First-principles data

monoclinic HfO2 (P21/c), C on O's site next to F on O's site, charge +2, spin 1/2, on the O site with 3 Hf at a mean 2.08 Å and the O site with 3 Hf at a mean 2.08 Å, about C1 symmetry, nucleus: O with 1 C at 1.45 Å and 3 Hf at 2.20 to 2.21 Å, 1.45 Å from the atom with the most spin by HSE06 => isotropic hyperfine parameter a for ¹⁷O -11.5 MHz, A_dip(¹⁷O) (A∥ = A_iso + 2A_dip) -12.4 MHz, ¹⁷O quadrupolar coupling constant CQ -7.25 MHz, quadrupolar asymmetry parameter ηQ 0.43, net spin within the atom's Voronoi cell 0.075 electrons, s-projected spin magnetization within the atom's PAW sphere 0.001 electrons
reaction Ru(EtCp)* → Ru* + (EtCp)* on Ru(10-15) by optB88-vdW//rev-vdW-DF2 (remark: this method puts whole depositions too far uphill) => reaction energy for separately adsorbed reactants and products 0.40 eV
Cl-terminated α-cristobalite SiO2(101) (4.9 Cl/nm²), (dimethylamino)trimethylsilane adsorbed, 1.63 nm² cell by HSE06-D3(BJ)//r²SCAN+rVV10 (remark: not checked against measurements) => non-dissociative adsorption energy (negative if bound) -0.48 eV
amorphous InGaZnO4 of low density (5.53 g/cm³), O atom (bonded to 2 In and 1 Ga; 3.09 Å from the defect) at interstitial H (charge +1; as a hydroxyl; nearest metals Ga at 2.3 Å, In at 2.8 Å, In at 2.9 Å, In at 3.2 Å and In at 3.3 Å) by LAK on r²SCAN geometries (remark: such values missed their lab check; a learned potential made the glass; the sign means little, as η is near 1) => ¹⁷O NMR quadrupolar coupling parameter C_Q 4.12 MHz